First-principles data

| Crystal | Space group | Theory | Result |
|---|---|---|---|
| rhombohedral LiLaPo$_2$ | R$\bar{3}$m, #166 | r2SCAN+rVV10 | magnetization M 0.00 μB/atom |
| cubic NaBaSi$_2$O$_6$ | Fm$\bar{3}$m, #225 | a learned potential, at 300 K with vibrations, on a structure that the potential relaxed and DFT didn't | vibrationally corrected equilibrium volume at 300 K (machine learning interatomic potential) 9.94 Å3/atom |
| VO | Pmmn | r2SCAN | mean linear thermal expansion coefficient at 300 K within the full quasi-harmonic approximation (r2SCAN) 8.4 ppm/K; degree of cancellation of the positive thermal expansivity contribution by negative-γ phonon modes at T = 300 K (r2SCAN meta-GGA) 1 %; absolute deviation of the average CLTE at 300 K from 17 × 10⁻⁶/K, calculated with r²SCAN 8.9 ppm/K |
| orthorhombic TaNb | Cmmm, #65 | r2SCAN | density 12.60 g/cm³; energy relative to competing phases 9 meV per atom; cohesive energy E$_c$ 7.19 eV/atom; N(E$_F$) 1.34 per eV per atom |